Simulation summary

Q: What does DFT-HSE06 give for K on Ge's site in alpha-GeTe (R3m)?
A: The distance between K and its nearest neighbor Te in the -1 charge state is 3.20 Å and the potassium displacement from the lattice site in the -1 charge state is 0.21 Å.